Calculated properties

DFT (r2SCAN) predicts that KCu2Cl4F (space group P-1) has a heat of formation of -1.33 eV per atom.
hybrid DFT (HSE06) gives Ca2Cu5Co4AuGe4O24 (space group P222) a cell volume per atom of 9.3 Å³ per atom.
DFT (r2SCAN) gives the La-V-Al compound LaVAl2 (space group Pmma) a heat of formation of -0.37 eV per atom.
DFT (r2SCAN) predicts that GaZrO4 (space group P-1) has a cell volume per atom of 11.6 Å³ per atom.
DFT (r2SCAN) predicts that NaRu2O4F2 (space group P42/mnm) has a heat of formation of -1.52 eV per atom.
r2SCAN+U predicts that GaCrVO4 (gallium chromium vanadium oxide) (space group Imma) has a heat of formation of -2.28 eV per atom.
DFT (r2SCAN) gives Sr2NiGa5Si (strontium nickel gallium silicide) (space group Pmmm) a net magnetic moment μ of 0.00 Bohr magnetons per atom.
r2SCAN+rVV10 predicts that Ti3AuSb5 (titanium gold antimonide) (space group C2/m) has a crystallographic density D_x of 8.11 g cm⁻³, an energy relative to competing phases of 90 meV per atom, a cohesive energy (E_coh) of 3.98 eV per atom and a DOS at E_F of 0.68 per eV per atom.